First-principles data

Within PBE0-D3(BJ) on r²SCAN+rVV10 geometries, one H2 molecule in amorphous Al2O3 (remark: not checked against measurements; a learned potential made the glass) is found to have an incorporation energy at the lowest-energy site (relative to the isolated gas species, negative if bound, median of 5 supercells) of 0.03 eV.

One H2O molecule in hydrogenated a-SiCN containing 21 atom % H (Si₄₆N₃₂C₂₆H₂₈ supercell) was studied in r²SCAN on r²SCAN+rVV10 geometries (remark: not checked against measurements; the glass is a bond-switching model; for the intact gas, which may also react with the glass), where its incorporation energy at the lowest-energy site (relative to the isolated gas species, negative if bound, median of 5 supercells) equals -0.54 eV.

One Ne atom in hydrogenated a-SiCN containing 39 atom % H (Si₃₆N₂₂C₂₈H₅₄ supercell) was studied in r²SCAN+rVV10 (remark: not checked against measurements; the glass is a bond-switching model), where its incorporation energy at the lowest-energy site (relative to the isolated gas species, negative if bound, median of 5 supercells) equals -0.13 eV and its zero-point-corrected solution energy at the lowest-energy site (gas-phase reference, negative when bound, median over 5 cells) equals -0.12 eV.

Within r²SCAN+rVV10, one HF molecule in methyl-terminated OSG (SiCOH) with Me/Si ≈ 0.67 (Si₂₇C₁₈O₄₅H₅₄ cell) (remark: not checked against measurements; the glass is a bond-switching model) is found to have an incorporation energy at the lowest-energy site (relative to the isolated gas species, negative if bound, median of 5 supercells) of -0.56 eV and a zero-point-corrected solution energy at the lowest-energy site (gas-phase reference, negative when bound, median over 5 cells) of -0.49 eV.

One CO molecule in amorphous silicon oxycarbide with 9% C and no H (modelled as Si42C10O64) was studied in r²SCAN+rVV10 (remark: not checked against measurements; the glass is a bond-switching model; for the intact gas, which may also react with the glass), where its incorporation energy at the lowest-energy site (relative to the isolated gas species, negative if bound, median of 5 supercells) equals -0.34 eV and its zero-point-corrected solution energy at the lowest-energy site (gas-phase reference, negative when bound, median over 5 cells) equals -0.32 eV.

One H2O molecule in amorphous SiOCN with 11% H (modelled as Si40O40N18C10H14) was studied in PBE0-D3(BJ) on r²SCAN+rVV10 geometries (remark: not checked against measurements; the glass is a bond-switching model; for the intact gas, which may also react with the glass), where its incorporation energy at the lowest-energy site (relative to the isolated gas species, negative if bound, median of 5 supercells) equals -0.74 eV.

Within rev-vdW-DF2 on r²SCAN+rVV10 geometries, one NH3 molecule in densified glassy SiO₂ (remark: not checked against measurements; the glass is a bond-switching model) is found to have an incorporation energy at the lowest-energy site (relative to the isolated gas species, negative if bound, median of 5 supercells) of -0.50 eV.

Within rev-vdW-DF2 on r²SCAN+rVV10 geometries, one Ne atom in non-crystalline Si₃N₄ (remark: not checked against measurements; a learned potential made the glass) is found to have an incorporation energy at the lowest-energy site (relative to the isolated gas species, negative if bound, median of 5 supercells) of 0.29 eV.

One triplet O2 molecule in amorphous SiO2 with one OH group to six Si (modelled as Si36O75H6) was studied in PBE0-D3(BJ) on r²SCAN+rVV10 geometries (remark: not checked against measurements; the glass is a bond-switching model; the search can miss sites where the gas takes an electron or reacts), where its incorporation energy at the lowest-energy site (relative to the isolated gas species, negative if bound, median of 5 supercells) equals -0.19 eV.

One H2 molecule in methylated silica glass (SiCOH) with equal numbers of methyl groups and Si atoms (simulation cell Si₂₂C₂₂O₃₃H₆₆) was studied in PBE0-D3(BJ) on r²SCAN+rVV10 geometries (remark: not checked against measurements; the glass is a bond-switching model), where its incorporation energy at the lowest-energy site (relative to the isolated gas species, negative if bound, median of 5 supercells) equals -0.12 eV.

One H2O molecule in hydrogenated amorphous carbon (a-C:H, 36 at.% H, C₉₆H₅₄ cell) was studied in r²SCAN+rVV10 (remark: not checked against measurements; the glass is a bond-switching model; for the intact gas, which may also react with the glass), where its incorporation energy at the lowest-energy site (relative to the isolated gas species, negative if bound, median of 5 supercells) equals -0.55 eV and its zero-point-corrected solution energy at the lowest-energy site (gas-phase reference, negative when bound, median over 5 cells) equals -0.51 eV.

Within r²SCAN on r²SCAN+rVV10 geometries, one Xe atom in phosphosilicate glass (PSG) with P:Si = 1:8 (Si₃₂P₄O₇₄ model) (remark: not checked against measurements; the glass is a bond-switching model; in some cells counted from a lower form of the glass) is found to have an incorporation energy at the lowest-energy site (relative to the isolated gas species, negative if bound, median of 5 supercells) of 0.19 eV.

One H2 molecule in non-crystalline Si₂N₂O was studied in r²SCAN+rVV10 (remark: not checked against measurements; a learned potential made the glass), where its incorporation energy at the lowest-energy site (relative to the isolated gas species, negative if bound, median of 5 supercells) equals -0.07 eV and its zero-point-corrected solution energy at the lowest-energy site (gas-phase reference, negative when bound, median over 5 cells) equals 0.03 eV.

One Ar atom in Si₄₄N₆₂H₂₆ supercell representing amorphous SiN:H with 20 at% H was studied in rev-vdW-DF2 on r²SCAN+rVV10 geometries (remark: not checked against measurements; the glass is a bond-switching model), where its incorporation energy at the lowest-energy site (relative to the isolated gas species, negative if bound, median of 5 supercells) equals 0.30 eV.

One H2O molecule in non-crystalline Sc₂O₃ was studied in PBE0-D3(BJ) on r²SCAN+rVV10 geometries (remark: not checked against measurements; a learned potential made the glass; for the intact gas, which may also react with the glass), where its incorporation energy at the lowest-energy site (relative to the isolated gas species, negative if bound, median of 5 supercells) equals -0.12 eV.

One N2 molecule in Si₃₆F₈O₆₈ model of FSG (SiOF) containing 7 atom % F was studied in rev-vdW-DF2 on r²SCAN+rVV10 geometries (remark: not checked against measurements; the glass is a bond-switching model), where its incorporation energy at the lowest-energy site (relative to the isolated gas species, negative if bound, median of 5 supercells) equals -0.25 eV.

One He atom in amorphous sp²-bonded BN was studied in rev-vdW-DF2 on r²SCAN+rVV10 geometries (remark: not checked against measurements; the glass is a bond-switching model), where its incorporation energy at the lowest-energy site (relative to the isolated gas species, negative if bound, median of 5 supercells) equals -0.06 eV.

One HCl molecule in non-crystalline Si₄O₅N₂ was studied in PBE0-D3(BJ) on r²SCAN+rVV10 geometries (remark: not checked against measurements; a learned potential made the glass; for the intact gas, which may also react with the glass), where its incorporation energy at the lowest-energy site (relative to the isolated gas species, negative if bound, median of 5 supercells) equals -0.27 eV.

Within rev-vdW-DF2 on r²SCAN+rVV10 geometries, one H2O molecule in CH₂-bridged OSG (SiCOH) with CH₂ at 25% of the bridging sites (modeled as Si₃₂C₁₆O₄₈H₃₂) (remark: not checked against measurements; the glass is a bond-switching model) is found to have an incorporation energy at the lowest-energy site (relative to the isolated gas species, negative if bound, median of 5 supercells) of -0.51 eV.

One He atom in non-crystalline Ta₂O₅ was studied in r²SCAN on r²SCAN+rVV10 geometries (remark: not checked against measurements; a learned potential made the glass), where its incorporation energy at the lowest-energy site (relative to the isolated gas species, negative if bound, median of 5 supercells) equals 0.04 eV.